DFT results

HSE12s gives Pb₄Cs₄I₉Br₃ (#6) (remark: doubtful: it includes the strain energy of another functional's geometry) an energy of mixing from CsPbBr3 and CsPbI3 in the Pnma structure of 8.575 meV/atom.
PBEsol gives PbCsIBr₂ (#31) an energy of mixing from CsPbBr3 and CsPbI3 in the Pnma structure of 9.761 meV/atom.